With r2SCAN, we obtain for NdZnAsO(102) surface (space group P4/nmm, #129) (ZnO termination above As, from the bulk band edges) (remark: 4f levels left out) a conduction band minimum below the vacuum level of 2.88 eV.
Calculations on MgNH(101̄0) surface (space group P6/m, #175) (H termination above MgN, from the bulk band edges) with HSE06 yield a conduction band minimum below the vacuum level of 1.64 eV.
Calculations on Dion–Jacobson layered perovskite CsBiNb₂O₇(100) surface (a half layer of Cs termination above O, from the bulk band edges) with HSE06 yield a conduction band minimum below the vacuum level of 0.85 eV.
Calculations on the (010) surface of NiMnO2F2 (space group P2/c) (ending in 2 F over Ni, from the bulk band edges) with r²SCAN+U yield a conduction band minimum below the vacuum level of 4.57 eV.
Calculations on Mg₂CdS₃(100) surface (space group Fdd2, #43) (Mg₂CdS₃ termination above Mg₂CdS₃, from the bulk band edges) with HSE06 yield a conduction band minimum below the vacuum level of 3.47 eV.
Calculations on K₂SrCu(NO₂)₆(010) surface (space group Fmmm, #69) (2 O termination above SrCuN₄O₄, from the bulk band edges) with HSE06 yield a conduction band minimum below the vacuum level of 3.76 eV.
Calculations on the (110) surface of Na2CuCrF7 (space group Pnma) (ending in half a plane of F over F, F, 2 F, 2 F, Na4Cu2Cr2, 2 F, 2 F, F, F and 2 F, from the bulk band edges) with r²SCAN+U yield a conduction band minimum below the vacuum level of 5.53 eV.
With r2SCAN, we obtain for Cu₃GaAl₂Se₆(001) surface (space group C2, #5) (CuGaSe₂ termination above CuAlSe₂ and CuAlSe₂, from the bulk band edges) a conduction band minimum below the vacuum level of 4.03 eV.